| Compound | System | Theory | Remark | Result |
|---|---|---|---|---|
| polar o-HfO2 with 3.12% of the cations replaced by Mg and 1.56% of the O sites left vacant as compensation | (001) film, biaxial strain ε = 0%, one quasi-random cation arrangement in a Hf31MgO63 cell | DFT (PBEsol) | not checked against measurements | average clamped static dielectric constant 22.0; ε⊥ (static, normal to the film plane, fixed strain) 22.5; average high-frequency dielectric constant ε∞ 5.06; clamped static relative permittivity along a (long axis) 19.6; b-axis static k value at fixed strain 23.9; static dielectric constant along the polar c axis at fixed strain 22.5 |
| pristine Al(111) | O atom (bonded to Mo, and to Al of the surface; one of 2 alike) of intact adsorbed MoO2Cl2, adsorbed at a surface density of 0.91 × 10¹⁴ per cm² | PBEsol ΔSCF on r2SCAN+rVV10 geometries | not checked against measurements; partly dissociated, with a bond stretched by over 18%; at best metastable, as a reacted form is lower | O 1s core-level shift (CLS) from O bound to Mo in gas-phase MoO2Cl2 after conversion to the vacuum scale by adding the adsorbate-free surface's work function -4.63 eV |
| unsupported 8-cation-layer (101) slab cleaved from ferroelectric o-ZrO2 (Pca21) | polar c axis, coverage of 2 H2O per 37 Å² on each face | r2SCAN+rVV10 | not checked against measurements; it may have no barrier to the lower form; only metastable | cation interlayer relaxation Δd_7,8 vs. bulk (counted from the P+ surface) -5.6 % |
| copper (111) surface, bare before adsorption, with 9.1 × 10¹⁴ O atoms/cm² adsorbed | reaction H2O(g) → O(surface) + H2(g), surface unit cell of 0.66 nm² | rev-vdW-DF2//r2SCAN+rVV10 | r2SCAN+rVV10 missed its lab check; a rebuilt layer, which a real surface needn't reach | mean ΔE_rxn from zero up to this coverage 0.85 eV |